MgO (magnesium oxide) [Fm3̄m, no. 225], Pd on the Mg site (PdMg), charge -1, spin 1/2, about D4h symmetry, nucleus: Mg with 6 O at 1.99 to 2.12 Å, 4.23 Å from the atom with the most spin, mean of 4 alike | PBEsol on HSE06 geometries (remark: the isotropic part lacks core polarization) | isotropic hyperfine constant a(²⁵Mg): -4.09 MHz | b(²⁵Mg) = (A∥ − a)/2: -0.35 MHz
cubic Y2O3 [Ia-3], Ni on Y's site, on the Y site with 6 O neighbours at a mean 2.28 Å, net spin 1 μB at charge 0 and 2 μB at charge -1 | DD-r2SCAN (remark: the carrier changes its orbital on the way; the host also self-traps holes; such barriers missed their lab check, and real ones can be far lower) | Marcus hole-capture barrier, q = -1: 0.05 eV
symmetrically dimerized bare diamond(100)(2×1) surface, C atom (in C4H12NSi; bonded to 3 H and N; one of 2 alike) of reacted SiMe3(NMe2) (split into C4H12NSi (on C) and CH3 (on C)), coverage 0.99 per nm² | PBEsol ΔSCF on r2SCAN+rVV10 geometries (remark: its lab check passed, but had no case like this; other products may be lower) | binding energy E_b of the carbon 1s level with respect to the vacuum level of the surface without adsorbates (calibrated to one measured line): 290.97 eV | C 1s core-level shift with respect to the substrate line: -0.09 eV
(0001) face of α-quartz (SiO₂) carrying 9.7 geminal silanol groups per square nanometre, ordered monolayer of the aminosilane C10H12F5NSi (O-H* + R-SiMe2(NMe2) → O-SiMe2R* + HNMe2, R = pentafluorophenyl), 3.25 molecules per nm², 2 per cell | rev-vdW-DF2 (remark: this kind of calculation missed its lab check; such changes were mostly too negative; includes a rearrangement of the surface) | coating-induced vacuum level shift without band bending: 0.08 eV
HI adsorbed on Rh(111) precovered with 2.5 Me-amd per nm², 1.57 nm² cell, Me-amd: N,N'-dimethylacetamidinate | RPBE//rev-vdW-DF2 (remark: the same calculation in rev-vdW-DF2 missed its lab check on clean surfaces) | adsorption energy E_ads (negative = bound): 0.26 eV
balanced reaction Pt(CH₂CHCH₂)₂(g) + 6 (CH₃)₂NNH₂(g) ⟶ Pt(s) + 11 H₂(g) + 6 HCN(g) + 6 CH₃NCH₂(g) | optB88-vdW//rev-vdW-DF2 (remark: this method missed its lab check, putting depositions too far uphill) | ΔE_el for the reaction: 9.04 eV | reaction free energy at 200 °C with each gas at 1 bar: -4.93 eV | reaction free energy at 300 °C with each gas at 1 bar: -7.21 eV | reaction free energy at 400 °C with each gas at 1 bar: -9.52 eV
clean Ge(100)-p(2×2) buckled-dimer surface after addition of 0.8 HBr per nm², recoil ejection of Br from the surface, kick along the outward normal to the Br atom, which has 1 Br-Ge bond to the surface and is outermost, 1.28 nm² cell at 0 K | r2SCAN molecular dynamics (remark: this method missed its lab check on differences between elements' cohesive energies; from the kinematics of one elastic head-on hit from behind, so not a sputtering threshold) | incident He ion energy E_i at which T_max reaches the recoil threshold: 20.7 eV | incident Ne ion energy E_i at which T_max reaches the recoil threshold: 5.84 eV | incident Ar ion energy E_i at which T_max reaches the recoil threshold: 4.23 eV | incident Kr ion energy E_i at which T_max reaches the recoil threshold: 3.76 eV | incident Xe ion energy E_i at which T_max reaches the recoil threshold: 4.00 eV | minimum incident electron energy to transfer the threshold recoil energy: 122 keV
β-gallium(III) oxide [C2/m, no. 12], F–vacancy defect pair (FO–VGa), on the Ga site with 4 O neighbours at a mean 1.84 Å and the O site with 3 Ga neighbours at a mean 1.91 Å, net spin 2 μB at charge 0 and 1 μB at charge -1 | DD-r2SCAN (remark: the carrier changes its orbital on the way; such barriers missed their lab check, and real ones can be far lower) | Marcus barrier for conduction-band electron capture by the 0 charge state: 0.84 eV
one Y atom on a free-standing 1H-MoSe₂ sheet missing one complete MoSe_6 trigonal prism | rev-vdW-DF2 on r2SCAN+rVV10 geometries (remark: not checked against measurements; the empty opening is metastable; leaving the opening costs more) | out-of-plane migration barrier through the layer, starting at the deepest site: 0.34 eV
bare Si(100), with buckled dimers (p(2×2)), band of the Si-Cl stretch of Cl bonded to Si (one mode per cell) at the reacting site after the step HfCl4 → HfCl3* + Cl*, 1.2 nm² cell | r2SCAN+rVV10 (remark: the product may have lower forms) | harmonic vibrational wavenumber ν̃: 528 cm⁻¹
amorphous In-Ga-Zn-O (In:Ga:Zn = 1:3:6), O atom (bonded to 1 In, 1 Ga and 1 Zn; 2.98 Å from the defect) at an O vacancy holding one H (charge +1; as H on metal; the missing O was bonded to 1 Ga and 3 Zn; nearest metals Ga at 1.7 Å, Zn at 2.0 Å, Zn at 2.1 Å, Zn at 2.6 Å and Zn at 3.4 Å) | LAK on r2SCAN geometries (remark: such values missed their lab check; a learned potential made the glass) | electric quadrupole coupling constant C_Q of the O-17 nucleus: 4.59 MHz
substitutional Sb at the Si dangling-bond site (three N neighbours) near the interface between Si₃N₄ and the polar faces of Al₀.₂₅Ga₀.₇₅N, 5.1 Å into the amorphous Si3N4 from interface 2, the N face, (000-1), of Al0.25Ga0.75N against Si3N4 | hybrid DFT (HSE06) (remark: one site in one model; this method missed its lab check) | one third of the trace of the 14N hyperfine tensor A, atom with the most spin, charge state +1: 30.0 MHz
α-beryllium oxide, O vacancy (VO), net spin 1 μB at charge -1 and 0 μB at charge -2 | hybrid DFT (HSE06) (remark: one charge is never the lowest (negative U)) | (-/2-) defect level above the top of the valence band: 8.22 eV | (-/2-) defect level below the bottom of the conduction band: 1.34 eV
N vacancy close to the GaN(11̄00)/Si₃N₄ interface, 6.3 Å into the GaN from interface 2, at a site bonded to 4 Ga | hybrid DFT (HSE06) (remark: one site in one model; this method missed its lab check) | defect transition level above the valence band of GaN for charge 0 → -1, without lattice relaxation after the transition: 3.82 eV | E_relax after vertical transition (0 → -1): 0.71 eV | defect transition level above the valence band of GaN for charge -1 → 0, without lattice relaxation after the transition: 2.35 eV | E_relax after vertical transition (-1 → 0): 0.76 eV | offset ΔQ of the potential energy minima in the configuration coordinate diagram, 0/-1: 2.9 amu^½ Å
elementary step H₂O* → OH* + H* on the Si-terminated (111) surface of NiSi₂ at a preadsorbed Si coverage of 15.6 nm⁻², 1.15 nm² cell | optB88-vdW//rev-vdW-DF2 (remark: the same calculation in rev-vdW-DF2 missed its lab check on clean surfaces' barriers; the surface itself rearranges; it binds differently on the clean surface) | change in apparent activation energy relative to the clean surface, both measured from the gas phase: -0.18 eV
CaF2 [Fm-3m], Na on Ca's site next to a vacancy of F, charge 0 | DFT (r2SCAN) (remark: such values missed their lab check, which had only other elements) | ΔE_B(F 1s) relative to the perfect crystal (initial state, mean of 3 atoms 2.1 Å from the defect centre): -0.25 eV | ΔE_B(F 1s) relative to the perfect crystal (initial state, mean of 3 atoms 3.0 Å from the defect centre): -0.45 eV | ΔE_B(Ca 2p) relative to the perfect crystal (initial state, mean of 3 atoms 3.2 Å from the defect centre): 0.00 eV | ΔE_B(F 1s) relative to the perfect crystal (initial state, mean of 3 atoms 3.4 Å from the defect centre): 0.27 eV | F 1s E_B(defective) − E_B(pristine) in the initial-state picture for an atom 3.6 Å from the defect centre: -0.47 eV | ΔE_B(Ca 2p) relative to the perfect crystal (initial state, mean of 2 atoms 4.8 Å from the defect centre): -0.18 eV